DFT results

Formula; Case; Theory; Remark; ¹⁷O QCC (C_Q) [MHz]
a-InGaZnO4; "O atom (bonded to 1 Ga and 2 Zn; to 1 In, 1 Ga and 2 Zn without the defect; 3.16 Å from the defect) at interstitial H (charge +1; as a hydroxyl; nearest metals Zn at 2.3 Å, Ga at 2.5 Å, Zn at 2.6 Å, Ga at 2.7 Å and Zn at 3.4 Å)"; HSE06 on r2SCAN geometries; "such values missed their lab check; a learned potential made the glass; the sign means little, as η is near 1"; -3.68